transition-state theory on r²SCAN+rVV10 run on bare Ru(0001), reaction [C4H9S]* + Ru(dmpd)2 → dmpd* + [C4H9S]Ru(dmpd) (Ru(dmpd)2 = bis(2,4-dimethylpentadienyl)ruthenium) at a full inhibitor layer of butanethiol (bound by BuSH → C4H9S* + ½ H2; 5.7 per nm²), 1.57 nm² cell, gas at 10 Pa (remark: not checked against measurements; a surface atom is drawn up, over an unknown barrier; an inhibitor lifts off the surface, over an unknown barrier; from a constrained structure, not a true saddle; with estimated vibrations) finished: log10 of the prefactor of the reaction from the adsorbed state in s⁻¹ (250 °C) = 12.3, log10 of the rate constant of the reaction from the adsorbed state in s⁻¹ (250 °C) = -59.4
transition-state theory on r²SCAN+rVV10 run on amorphous SiO2 with a methylated surface, used as a model of SiOCH, having 2.8 Si-CH3 and 1.4 OH per square nanometer, reaction O-[C3H9Si]* + Ta(NtBu)(NMe2)3 → O-Ta(NtBu)(NMe2)2* + [C3H9Si]NMe2 (Ta(NtBu)(NMe2)3 = (tert-butylimido)tris(dimethylamido)tantalum) at a full inhibitor layer of (dimethylamino)trimethylsilane (bound by SiMe3(NMe2) + H* → SiC3H9* + C2H7N; 0.7 per nm²), 1.45 nm² periodic slab, gas held at 10 Pa (remark: not checked against measurements; from a constrained structure, not a true saddle; one patch of a glass that a learned potential made; the slab may have a lower form; with estimated vibrations) finished: log10 of the prefactor of the reaction from the adsorbed state in s⁻¹ (250 °C) = 12.6, log10 of the rate constant of the reaction from the adsorbed state in s⁻¹ (250 °C) = -3.9